Computed values

Q: What does HSE06//r2SCAN+rVV10 give for the removal of one surface atom as GeBr(g) on initially bare Si0.5Ge0.5(100), with buckled dimers (p(2×2)), after adsorbing 8.2 Br per nm² (1.23 nm² cell) (remark: not checked against measurements; a rebuilt layer, which a real surface needn't reach; an upper bound; its electronic state is in doubt; one random arrangement of the alloy)?
A: The removal energy (at the easiest site found, with any ligands taken from the surface) is 3.00 eV.